With DFT-HSE06, we obtain for NdCd₂Mg (No. 225) an energy of mixing from Mg3Nd and Cd3Nd in the Fm-3m structure of -63.02 meV/atom.